A Rh substitutional on Hf in monoclinic hafnia [P2$_{1}$/c] (charge 0, spin 1/2, about C1 symmetry, nucleus: Rh with 6 O at 1.91 to 2.17 Å, part of the defect and with the most spin) was studied in r²SCAN on HSE06 geometries, where its Voronoi atomic spin population ρ equals 0.696 electrons.
F on C's site next to Ge on Si's site in 4H-SiC [P63mc] (4H polytype, charge 0, spin 1/2, on the hexagonal site of Si and the quasi-cubic site of C, about C1 symmetry, nucleus: F with 1 Si at 1.65 Å, part of the defect, 2.27 Å from the atom with the most spin) was studied in PBEsol on HSE06 geometries, where its Voronoi atomic spin population ρ equals 0.017 electrons.